First-principles data

With r2SCAN, we obtain for NbSb3(PO4)6 [No. 146] a largest piezoelectric energy harvesting (PEH) figure of merit of 3.8 GPa.
Calculations on Cs2V5O13 [No. 107] with r2SCAN+U and HSE06 yield a largest piezoelectric energy harvesting (PEH) figure of merit of 1.1 GPa.
With r2SCAN, we obtain for LiZnPO4·H2O [No. 33] a largest piezoelectric energy harvesting (PEH) figure of merit of 1.4 GPa.
Calculations on lecontite (NH4NaSO4·2H2O) with r2SCAN+rVV10 and r2SCAN yield a largest piezoelectric energy harvesting (PEH) figure of merit of 0.02 GPa.
With r2SCAN, we obtain for CaBi2ZrO6 [No. 146] a largest piezoelectric energy harvesting (PEH) figure of merit of 77.4 GPa.
With r2SCAN+rVV10 and r2SCAN, we obtain for Se2F [P1] a largest piezoelectric energy harvesting (PEH) figure of merit of 1.7 GPa.
With r2SCAN+rVV10 and r2SCAN, we obtain for BaTeS2 [No. 44] a largest piezoelectric energy harvesting (PEH) figure of merit of 4.4 GPa.
Calculations on Tl3VSe4 [No. 217] with r2SCAN+rVV10 and r2SCAN yield a largest piezoelectric energy harvesting (PEH) figure of merit of 4.8 GPa.
Calculations on Rb2TiSi6O15 [No. 9] with r2SCAN yield a largest piezoelectric energy harvesting (PEH) figure of merit of 0.47 GPa.
With r2SCAN, we obtain for Sm4O4Se3 [No. 38] a largest piezoelectric energy harvesting (PEH) figure of merit of 20.5 GPa.
With r2SCAN, we obtain for Bi(TeO3)F [No. 29] a largest piezoelectric energy harvesting (PEH) figure of merit of 5.9 GPa.